Computed values

* vacancy-compensated Fe-doped Pca2₁ ZrO$_2$, Fe on 12.5% of cation sites and vacancies on 3.12% of O sites, zero stress, single Zr$_{28}$Fe$_4$O$_{62}$ SQS cell, homogeneous polarization switching with polar and spacer layers interchanged: r2SCAN+rVV10 (remark: this method missed its lab check; real films switch at far lower fields) ideal coercive field from the steepest point of the switching energy profile, forward 8.9 MV/cm, E$_c$,int from the path's maximum slope, backward direction 5.0 MV/cm
* Pca2₁ ZrO$_2$ with 6.25% Sr on cation sites and compensating vacancies on 3.12% of O sites, dopants filling adjacent cation planes perpendicular to the b axis in turn, unclamped Zr$_{30}$Sr$_2$O$_{62}$ supercell, homogeneous polarization inversion via centrosymmetric Pbcm, O shifting across the cation planes: r2SCAN+rVV10 (remark: this method missed its lab check; real films switch at far lower fields) ideal coercive field from the steepest point of the switching energy profile, forward 17.6 MV/cm, E$_c$,int from the path's maximum slope, backward direction 17.6 MV/cm